Computed values

DFT-HSE06 run on ZrMoN (zirconium molybdenum nitride) (space group P4/nmm), at p = 4 GPa finished: density of states within about 0.2 eV of the Fermi energy = 0.308 states/eV per atom